According to r2SCAN+rVV10, (dimethylamino)trimethylsilane adsorbed on clean ruthenium (0001) surface (1.01 nm² periodic slab model) has a shortest distance from the molecule's N to the surface's Ru of 2.35 Å, a maximum adsorption-induced Si–N bond stretching in the molecule of 5 % and a net QTAIM (Bader) charge of the adsorbed species of 0.03 e.
According to ωB97M-V/SMD//B3LYP-D4, the fourth transition state in the aqueous cleavage of the Al-O bond of Al(OH)2(H2O)-OSi(OH)3 (a cluster model of a silicate of Al) by oxalic acid (3 further explicit waters, etchant at 1 mol/L, a path on which the metal first binds the new group; at this point: Al-O breaks) has a WBI(Al–O_leaving) of 0.07, an IAO partial charge of the central Al of 1.51 e and an IAO charge q(O) of the leaving atom of -0.91 e.
According to transition-state theory on r2SCAN+rVV10, the reaction PH3(g) + H* → PH2* + H2(g) (exchange with a surface group; the two bonds swap partners) at a surface Si atom on H-covered Si(001)-2×1, strained by −1.5% in its plane (2.29 nm² cell) (remark: not checked against measurements) has a log10(rate/s⁻¹) per free site from the gas at 1 Torr, 400 °C of -11.5, a log10(rate/s⁻¹) per free site from the gas at 1 Torr, 600 °C of -8.2, a log10(rate/s⁻¹) per free site from the gas at 1 Torr, 800 °C of -6.0 and a log10(rate/s⁻¹) per free site from the gas at 1 Torr, 1000 °C of -4.5.
At the r2SCAN+rVV10//rev-vdW-DF2 level, NHN(ads) → N₂(ads) + H(ads) on the Ir(211) surface (remark: the same calculation in rev-vdW-DF2 missed its lab check) shows an activation energy (E_a) relative to the adsorbed reactant state of 0.76 eV.
At the B2GP-PLYP-D3(BJ)//ωB97X-D3(BJ) level, the gas-phase ion-pair formation e⁻ + PhOMe → C7H7O⁺ (SMILES [CH2]Oc1ccccc1) + H⁻ + e⁻ (parent molecule: anisole) (remark: not checked against measurements) shows a thermochemical reaction threshold ΔE(0 K) of 10.41 eV.
According to harmonic transition-state theory on rev-vdW-DF2, detachment of CO from surface-bound Rh(CO), with both CO and Rh staying adsorbed, on Rh(211) (remark: this method missed its lab check on barriers) has a log10(k_1/s⁻¹), forward step, T = 200 °C of 10.4, a log10(k_1/s⁻¹), forward step, T = 300 °C of 10.9, a log10(k_1/s⁻¹), forward step, T = 400 °C of 11.2 and a lg(k_rev/s⁻¹) at 300 °C, site-normalised, unit coverages of 10.4.
At the ωB97M-V/SMD//B3LYP-D4 with 12 explicit outer waters and a learned potential's vibrations level, the aqueous conversion of [CeCl(H2O)7]³⁺ (square antiprismatic, singlet) to [CeCl(H2O)8]³⁺ (capped square antiprismatic, singlet) (balanced with H2O(l)) (remark: not checked against measurements; unsure by about 10 kJ/mol) shows a ΔG° at 25 °C of 0.0 kJ/mol.
According to DD-r2SCAN, a vacancy (VGe) in Ge-I (total magnetization (μB): 2 for q = -2, 1 for q = -3) (remark: the spin is unsure; such barriers missed their lab check, and real ones can be far lower) has a Marcus-theory energy barrier to electron capture, initial charge -2 of 0.03 eV and a Marcus-theory energy barrier to hole capture, initial charge -3 of 1.30 eV.
According to r2SCAN, an O atom (bonded to 1 In, 1 Ga and 2 Zn at 1.85 to 2.35 Å) in non-crystalline InGaZnO₄ formed by cooling at 3 kelvin per picosecond (sample 7, generated by quenching, no defect introduced) (remark: such values missed their lab check; a learned potential made the glass) has a C_Q(¹⁷O) of -2.84 MHz and a η_Q of 0.13.
At the ωB97M-V/SMD//B3LYP-D4 level, the aqueous cleavage of the Si-H bond of Si(OSiH3)3-H (a cluster model of silicon's native oxide) by two HF (associative reaction path, 1 M etchant as a preformed complex, 3 added explicit waters) (remark: this method missed its lab check; the change with temperature is unreliable) shows an activation free energy at 80 °C (largest rise from the reactants or any earlier minimum) of 102.7 kJ/mol and a log10 of the reaction rate per bond in 1/s from the Eyring equation at 80 °C with the preassociated etchant complex at 1 M of -2.3.
According to optB88-vdW//r2SCAN+rVV10, the reaction [C2H3O2]* + Hf(NMe2)4 → NMe2* + [C2H3O2]Hf(NMe2)3* (Hf(NMe2)4 = tetrakis(dimethylamido)hafnium) at a full inhibitor layer of acetic acid (bound by AcOH → C2H3O2* + ½ H2; 6.8 per nm²) on clean cobalt (0001) surface (1.47 nm² periodic slab model) (remark: not checked against measurements; from a constrained structure, not a true saddle) has a transition-state energy relative to the separated reactants of 2.23 eV and an E_TS − E_IS, with the adsorbed state as initial state (IS) of 3.04 eV.
According to B2GP-PLYP-D3(BJ)//ωB97X-D3(BJ), gaseous RuHCl3⁺ (doublet, rearranged, cation of: trichlorohydridoruthenium) (remark: a ground state's spin is unsure) has a relative electronic energy of the quartet state (doublet = 0) of -0.16 eV.
According to scalar-relativistic LDA, an isolated system of one neutral gallium atom and one neutral thallium atom (lowest-energy state found, with respect to the isolated atoms) (remark: not checked against measurements) has a V(r = 0.8 Å) of 533.7 eV, a V(r = 0.9 Å) of 331.1 eV and a V(r = 1 Å) of 208.4 eV.
According to r2SCAN+rVV10, a zero-bias MIM junction of FE HfO₂(001) (Pca2_1) with Al(111) on both sides (sharp-interface monodomain model, 8 cation planes, fcc Al strained to the film's in-plane cell, cubic fluorite reference for P) (remark: not checked against measurements; the electrode is strained by up to 7.3%) has an out-of-plane electric field E_film (negative if opposed to the polarization P) of 0.3 MV/cm.
According to scalar-relativistic ωB97M-V, an isolated pair of neutral Ar and Zr atoms (lowest electronic state found, relative to the separate atoms) (remark: not checked against measurements) has a V(r = 2 Å) of 3.149 eV, a V(r = 2.2 Å) of 1.495 eV, a V(r = 2.4 Å) of 0.726 eV, a V(r = 2.6 Å) of 0.400 eV, a V(r = 2.8 Å) of 0.258 eV and a V(r = 3 Å) of 0.184 eV.
According to B2GP-PLYP-D3(BJ)//ωB97X-D3(BJ), the gas-phase dissociation Sn(allyl)Me3 → Sn(allyl)Me2 + CH3 (remark: not checked against measurements) has a BDE(0 K) of 2.88 eV.